Simulation summary

Crystal, Case, Functional, Remark, "Core-level Ru 3d5/2 binding energy (from the Fermi level, calibrated to one measured line) [eV]", Core-level Ru 3d5/2 binding-energy shift (relative to the substrate's own line) [eV]
O(2×2)/Ru(0001) surface with hcp-site O at 1/4 ML coverage, "surface Ru atom (bonded to H and 9 Ru; 1.2 Å below the adsorbate-free surface's top heavy atom; one of 3 alike) beside intact adsorbed GaEt3, adsorbate coverage of 0.99 per nm²", PBEsol ΔSCF on r2SCAN+rVV10 geometries, "its lab check passed, but had no case like this; at best metastable, as a reacted form is lower", 279.62, -0.37